First-principles data

| Crystal | Space group | Case | Theory | Remark | Result |
|---|---|---|---|---|---|
| monoclinic Ag$_{4}$CdGe$_{2}$S$_{7}$ | Cc | bismuth-on-germanium substitution (Bi$_{\mathrm{Ge}}$) (site 1 of 2), on 1 of 4 sublattice sites | DFT (PBEsol) | - | substitution energy 1.2 eV |
| triclinic Cd$_{2}$SiGeP$_{3}$As | P1 | - | HSE06 hybrid DFT | - | bulk modulus 75 GPa |
| tetragonal Ba$_{2}$La$_{4}$Sb$_{3}$O$_{2}$ | I4/mmm | (101) surface plane, 9.7 Å thick | HSE06 hybrid DFT | - | work function 2.5 eV |
| cubic La$_{2}$AuGe | Fm-3m | (110) surface plane, 10.5 Å thick | r2SCAN+SOC | - | density of states within about 0.2 eV of the Fermi level 0.855 states/eV per atom |
| Pd6CuGa5 | P2/m | (001) surface, 18.4 Å film | HSE12s | - | work function 4.7 eV |
| orthorhombic Si$_{4}$GeSn$_{3}$ | Pmm2 | gallium-on-silicon substitution (Ga$_{\mathrm{Si}}$) (site 3 of 3), on 1 of 16 sublattice sites | DFT-LDA | - | density of states within about 0.4 eV of the Fermi level 0.172 states/eV per atom |
| trigonal Sr$_{2}$OsO$_{6}$ | P-3 | yttrium-on-strontium substitution (Y$_{\mathrm{Sr}}$), on 1 of 6 sublattice sites | HSE06 hybrid DFT | doubtful: the cells may be in different spin or electronic states, so their differences needn't come from the stated change | calculated widest gap near the Fermi level 1.887 eV; calculated gap between filled and empty levels 0.000 eV |
| Co2Pd2Ni3 | Imm2 | (100) surface, 3.9 Å film | DFT (PBEsol) | - | density of states within about 0.2 eV of the Fermi level 1.466 states/eV per atom; spin polarisation near the Fermi level -79.66 %; largest spin moment on one atom 2.048 μB |
| fcc Fe | Fm-3m | silver substitutional (Ag$_{\mathrm{Fe}}$), on 1 of 27 sublattice sites | r2SCAN meta-GGA | - | density of states within about 0.4 eV of the Fermi level 0.866 states/eV per atom; spin polarisation near the Fermi level -68.48 %; net spin moment of the cell 73.97 μB; largest spin moment on one atom 2.959 μB |
| TaHfS3Se | - | iron at the tantalum position in a sheet, sublattice concentration 1/6 | HSE06 hybrid DFT | doubtful: it includes the strain energy of another functional's geometry | substitution energy 2.0 eV |
| tetragonal BeP$_{2}$ | P4$_{1}$2$_{1}$2 | (001) surface plane, 4.2 Å thick | DFT-LDA | doubtful: it includes the strain energy of another functional's geometry | surface energy 1.0 J/m2 |
| triclinic Sr$_{3}$Pd$_{4}$Sn$_{7}$ | P-1 | neutral tin vacancy (V$_{\mathrm{Sn}}$) (12-fold site), supercell size: 28 atoms | rMS-RPBEl | - | density of states within about 0.4 eV of the Fermi level 0.459 states/eV per atom |
| monoclinic Ir$_{3}$Se$_{2}$Te$_{4}$ | C2/m | (100) surface plane, 9.7 Å thick | BLYP | doubtful: it includes the strain energy of another functional's geometry | surface energy 0.5 J/m2 |
| NbPd | C2/m | (100) surface, 13.6 Å film | DFT (PBEsol) | - | surface energy 2.0 J/m2 |
| tetragonal BaGaAlTe$_{4}$ | P4/nbm | (100) surface plane, 4.2 Å thick | HSE06 hybrid DFT | - | surface energy 0.2 J/m2 |
| CaCoPdGe2 | I-4m2 | (100) surface, 4.1 Å film | r2SCAN meta-GGA | - | net moment 0.3 μB/atom |